Computed values

tetragonal Ta-Ag compound TaAg$_{3}$ (P4/mmm, #123) by GGA-PBEsol (remark: doubtful: the cell and its end members may not have kept one structure) -> mixing energy relative to Ta and Ag in the Im-3m structure 331.7 meV atom⁻¹